DFT results

Co₄Fe, film, in (0001) orientation,, about 8 Å thick ({111} on the underlying cubic axes), with Ni for the outermost Co by PBEsol+DMFT -> largest paramagnetic-state d-shell local moment at long times 2.028 Bohr magnetons, maximum instantaneous local moment of a d shell 2.482 Bohr magnetons
Al₅Co₄Rh (P4/mmm, no. 123), Ni substituting for Rh, 1 in 4 by PBEsol+DMFT -> largest paramagnetic-state d-shell local moment at long times 0.233 Bohr magnetons, maximum instantaneous local moment of a d shell 1.330 Bohr magnetons
CaFeGe₂Ir (I-4m2, no. 119) by PBEsol+DMFT -> largest paramagnetic-state d-shell local moment at long times 1.375 Bohr magnetons, maximum instantaneous local moment of a d shell 2.111 Bohr magnetons
Ta2Nb4C3 (Cm), neutral Nb vacancy (site 3 of 4), 27-atom cell by PBEsol+DMFT -> largest paramagnetic-state d-shell local moment at long times 0.076 Bohr magnetons, maximum instantaneous local moment of a d shell 1.684 Bohr magnetons
Cu₃FeSe₄ (P-43m, no. 215), neutral missing Fe atom, 32-atom cell by PBEsol+DMFT -> largest paramagnetic-state d-shell local moment at long times 2.438 Bohr magnetons, maximum instantaneous local moment of a d shell 2.755 Bohr magnetons
Ti2SiF2 (P-3m1) by PBEsol+DMFT -> largest paramagnetic-state d-shell local moment at long times 0.250 Bohr magnetons, maximum instantaneous local moment of a d shell 1.570 Bohr magnetons, quasiparticle mass enhancement factor m*/mb 1.298
NbO (Pm-3m, no. 221) by PBEsol+DMFT -> largest paramagnetic-state d-shell local moment at long times 0.099 Bohr magnetons, maximum instantaneous local moment of a d shell 1.581 Bohr magnetons
dugganite-type Mn₃O₁₄P₂Pb₃Te, N substituting for P, 1 in 4 by PBEsol+DMFT (remark: not the ground state) -> largest paramagnetic-state d-shell local moment at long times 4.842 Bohr magnetons, maximum instantaneous local moment of a d shell 4.858 Bohr magnetons
Cl₅NiRb₂ (I4mm, no. 107), S substituting for Cl (site 2 of 2), 1 in 20 by PBEsol+DMFT -> largest paramagnetic-state d-shell local moment at long times 1.183 Bohr magnetons, maximum instantaneous local moment of a d shell 1.466 Bohr magnetons
CoPt2 (I4/mmm) by PBEsol+DMFT -> largest paramagnetic-state d-shell local moment at long times 1.433 Bohr magnetons, maximum instantaneous local moment of a d shell 1.849 Bohr magnetons, quasiparticle mass enhancement factor m*/mb 2.711
CoScZnZr (F-43m, no. 216), Ta substituting for Sc, 1 in 8 by PBEsol+DMFT -> largest paramagnetic-state d-shell local moment at long times 0.660 Bohr magnetons, maximum instantaneous local moment of a d shell 1.574 Bohr magnetons
Co₂RhSc₃(110) slab (P4/mmm, no. 123), 8.8 Å film by PBEsol+DMFT -> largest paramagnetic-state d-shell local moment at long times 0.480 Bohr magnetons, maximum instantaneous local moment of a d shell 1.480 Bohr magnetons, quasiparticle mass enhancement factor m*/mb 1.442